First-principles data

Compound	Case	Method	Ground-state Bader charge of As [e]	Change in As Bader charge relative to the perfect crystal [e]
gallium arsenide	Cu_Ga-H_i complex, charge -1, atom: As with 1 Cu at 2.32 Å and 3 Ga at 2.42 Å, 2.3 Å from the defect	r2SCAN	-0.61	0.06